Crystal & Case & Functional & Remark & Result \\
\hline
bare Cu(111) & tricarbonyl(trimethylenemethane)ruthenium adsorbed on a full inhibitor layer of ethanol (bound by EtOH → C2H5O* + ½ H2; 4.7 per nm²), 1.48 nm² cell & r²SCAN+rVV10 & - & nearest-neighbor distance from the molecule's O to inhibitor H 2.59 Å; height of the precursor's Ru relative to the undisturbed layer's topmost non-H atom 3.5 Å; adsorbate net charge from Bader analysis -0.02 e \\
pristine Mo(110) & tricarbonyl(cycloheptatriene)molybdenum adsorbed on a full inhibitor layer of butanal (bound by butanal → C4H7O* + ½ H2; 5.9 per nm²), in-plane cell area 1.54 nm² & r²SCAN+rVV10 & - & nearest-neighbor distance from the molecule's O to inhibitor H 2.53 Å; height of the precursor's Mo relative to the undisturbed layer's topmost non-H atom 2.1 Å; adsorbate net charge from Bader analysis -0.05 e \\
pristine TiN(100) & tricarbonyl(trimethylenemethane)ruthenium adsorbed on a full inhibitor layer of butanethiol (bound by BuSH → C4H9S* + ½ H2; 5.6 per nm²), in-plane cell area 1.78 nm² & r²SCAN+rVV10 & its electronic state is in doubt; the reference layer relaxed to a lower form & nearest-neighbor distance from the molecule's O to inhibitor H 2.55 Å; height of the precursor's Ru relative to the undisturbed layer's topmost non-H atom 3.9 Å; adsorbate net charge from Bader analysis -0.01 e \\
pristine Ru(0001) & MoO2Cl2 adsorbed on a full inhibitor layer of butylphosphonic acid (bound by BuPO3H2 → PC4H10O3* + ½ H2; 5.7 per nm²), in-plane cell area 1.57 nm² & r²SCAN+rVV10 & the adsorbed precursor is ionized, so this holds only at about one per cell; the reference layer relaxed to a lower form & nearest-neighbor distance from the molecule's O to inhibitor H 2.40 Å; height of the precursor's Mo relative to the undisturbed layer's topmost non-H atom 1.3 Å; adsorbate net charge from Bader analysis -0.44 e \\